gaseous WCl, name: tungsten monochloride; ωB97X-D3(BJ); tungsten–chlorine distance: 2.280 Å
post-reactive complex in the gas-phase abstraction reaction of WCl5 with CH3 to give WCl4 and CH3Cl, triplet; ωB97X-D3(BJ); d(W–Cl) for the bond broken by the reaction: 2.62 Å; Mayer bond order of the W–Cl bond broken in the reaction: 0.37; d(C–Cl) for the bond formed by the reaction: 1.78 Å; Mayer bond order for the carbon–chlorine bond established in the course of the reaction: 0.92
gaseous WO2Cl; PBE0-D3(BJ); W-Cl coordination bond length, from central W to ligand Cl: 2.26 Å; W-O coordination bond length, from central W to ligand O: 1.692 Å; central-atom W partial charge, IAO scheme: 1.50 e; q(W) from Bader analysis, central atom: 2.32 e